Simulation summary

r2SCAN on r2SCAN+rVV10 geometries gives a free-standing (010) film of 2 cation layers cut from antipolar orthorhombic (Pbca) ZrO2 (indexed on a 10.1 × 5.3 × 5.1 Å cell, bare) (remark: not checked against measurements; the film left that phase as it relaxed, and what it became depends on the search) a slab energy in excess of the bulk crystal divided by the total area of both surfaces of 1.297 J/m^2, a ΔE_tot w.r.t. the bulk P21/c phase of 1076.4 meV per cation and a size of the vacuum-level shift from one face to the other of 0.00 eV.

LDA on r2SCAN+rVV10 geometries gives an isolated HfO2(011) slab of 5 cation layers cleaved from the bulk polar orthorhombic Pmn21 phase (indexed on a 3.4 × 5.1 × 3.8 Å cell, with 2 H2O taken up on each face per 43 Å² cell, faces named by its polarization as cut) (remark: not checked against measurements; the film left that phase as it relaxed, and what it became depends on the search) a surface excess energy per unit area relative to the parent crystal and gaseous H2O at 0 K, averaged over both sides of -0.156 J/m^2 and an energy above the monoclinic bulk (space group P21/c), with H2O referenced to the free molecule at 0 K of 58.7 meV per cation.

PBEsol on r2SCAN+rVV10 geometries predicts that a free-standing Hf0.5Zr0.5O2 slab (parent phase: antipolar orthorhombic Pbca, orientation: (001), cation layers: 2) (hkl relative to a 10.0 Å × 5.2 Å × 5.1 Å cell, alternating Hf and Zr cation planes, unpassivated) (remark: not checked against measurements; the film left that phase as it relaxed, and what it became depends on the search) has a slab energy in excess of the bulk crystal divided by the total area of both surfaces of 1.393 J/m^2, a ΔE_tot w.r.t. the bulk P21/c phase of 1182.2 meV per cation and a size of the vacuum-level shift from one face to the other of 0.57 eV.